Simulation summary

According to HSE06, orthorhombic SiH2 [Pnma] has a computed band gap Eg of 3.8 eV.